Calculated properties

rhombohedral ThZnAsN (R-3m) by HSE06 with spin-orbit coupling where it matters, at 300 K → density-of-states mass of the electrons in HSE06 0.44 mₑ
Cu2ZnSnS4 (I-42m) by HSE06 with spin-orbit coupling where it matters, at 300 K → density-of-states mass of the electrons in HSE06 0.18 mₑ
tetragonal CdIn<sub>2</sub>GeAs<sub>4</sub> (I-42m) by HSE06 with spin-orbit coupling where it matters, at 300 K → density-of-states mass of the electrons in HSE06 0.03 mₑ
tetragonal Si<sub>2</sub>BP (I-42d) by HSE06 with spin-orbit coupling where it matters, at 300 K → density-of-states mass of the electrons in HSE06 0.60 mₑ
tetragonal AgInSnS<sub>4</sub> (P4<sub>1</sub>22), carriers: both by HSE06 with spin-orbit coupling where it matters, at 300 K → density-of-states mass of the electrons in HSE06 0.15 mₑ, density-of-states mass of the holes in HSE06 4.19 mₑ
trigonal SrBi<sub>2</sub>O<sub>6</sub> (P-31m) by HSE06 with spin-orbit coupling where it matters, at 300 K → density-of-states mass of the electrons in HSE06 0.42 mₑ
orthorhombic Bi<sub>3</sub>B<sub>5</sub>O<sub>12</sub> (Pnma) by HSE06 with spin-orbit coupling where it matters, at 300 K → density-of-states mass of the electrons in HSE06 3.61 mₑ
Ba2SiTe4 (P21/m) by HSE06 with spin-orbit coupling where it matters, at 300 K → density-of-states mass of the electrons in HSE06 0.85 mₑ
orthorhombic tetraindium triselenide (In<sub>4</sub>Se<sub>3</sub>) (Pnnm) by HSE06 with spin-orbit coupling where it matters, at 300 K → density-of-states mass of the electrons in HSE06 0.21 mₑ
Ba2TiO4 (P21/c), carriers: electrons by HSE06 with spin-orbit coupling where it matters, at 300 K → density-of-states mass of the electrons in HSE06 0.78 mₑ
tetragonal CuZn<sub>2</sub>GaTe<sub>4</sub> (I-42m) by HSE06 with spin-orbit coupling where it matters, at 300 K → density-of-states mass of the electrons in HSE06 0.19 mₑ
rhombohedral lanthanum tungsten nitride by HSE06 with spin-orbit coupling where it matters, at 300 K → density-of-states mass of the electrons in HSE06 2.69 mₑ